Computed values

When MnRh5In4(110) surface (P4/mmm, tetragonal) (4.5 Å thick film) is calculated with DFT (PBEsol), the magnetization M is 0.4 μB per atom.
We ran r2SCAN meta-GGA on the (001) surface of MnRhP (Pnma) (3.5 Å film) and found that its magnetization M is 1.5 μB per atom.
When the (100) surface of FrK2CrO4 (I-42m) (12.7 Å film) is calculated with r2SCAN meta-GGA, the magnetization M is 0.1 μB per atom.
We ran PBEsol+SOC on MgV4S8(001) surface (F-43m, cubic) (4.9 Å thick film) and found that its magnetization M is 0.5 μB per atom.